Calculated properties

| Formula | Space group | System | expt. | Theory | Remark | Electron affinity [eV] |
|---|---|---|---|---|---|---|
| (11-20)-oriented ordered Ga0.8Al0.2Sb surface | R3m | 4.4 Å thick film | - | r²SCAN+D3(BJ) | - | 3.87 |
| (11-20)-oriented MgHg2S3 surface | P3m1 | 4.1 Å thick film | - | PBEsol+D3(BJ) | - | 4.04 |
| 2H ε-gallium(II) selenide | - | sheet, layer count 2 | GaSe (phase not stated): electron affinity = 3.35 eV | PBE+D3(BJ) | - | 3.96 |
| Ge5CP6 | - | sheet | - | PBEsol | doubtful | 5.06 |